Calculated properties

amorphous In-Ga-Zn oxide (In:Ga:Zn = 1:3:2), O atom (bonded to 2 In and 2 Zn at 1.93 to 2.28 Å), defect-free, quenched sample 1; r²SCAN (remark: such values missed their lab check; a learned potential made the glass); C_Q(¹⁷O) 2.75 MHz; EFG asymmetry parameter η 0.88
reaction 3/2 RhSi(s) + SiH2I2(g) → 1/2 Rh3Si4(s) + 1/2 SiI4(g) + H2(g); RPBE//rev-vdW-DF2 (remark: not checked against measurements); ΔE$_{rxn}$ (electronic) 0.03 eV; Gibbs reaction energy at 200 °C, all gases at 1 bar each -0.14 eV; Gibbs reaction energy at 300 °C, all gases at 1 bar each -0.17 eV; Gibbs reaction energy at 400 °C, all gases at 1 bar each -0.20 eV
SiCl$_{3}$CH$_{2}$CHCH$_{2}$ on Si-terminated RhSi(011) in the MnP structure, indexed with b < a < c; rev-vdW-DF2; closest C(ads)–Si(surf) contact 1.95 Å; r$_{max}$(C–C), adsorbate-internal bonds 1.57 Å; r(C–Si) within the adsorbate 1.86 Å; r(Si–Cl) within the adsorbate 2.06 Å
alpha-quartz silica, zirconium on the silicon site next to an oxygen interstitial, charge +2, spin 1, about C1 symmetry, nucleus: O with 2 Si at 1.61 to 1.62 Å, 2.57 Å from the atom with the most spin; DD-PBE0 on HSE06 geometries; isotropic part of the ¹⁷O hyperfine tensor -1.26 MHz; anisotropic ¹⁷O hyperfine coupling constant b (A∥ = a + 2b) -1.12 MHz; nuclear quadrupole coupling constant of ¹⁷O -5.55 MHz; Voronoi spin population of the atom 0.008 electrons